| formula | symmetry | functional | unit cell dimension a [Å] | c [Å] | density [g/cm^3] | mean distance to the closest neighbouring atom [Å] |
|---|---|---|---|---|---|---|
| CeGa2Al2 | I4/mmm | PBE | 4.190 | 11.26 | 5.605 | 2.691 |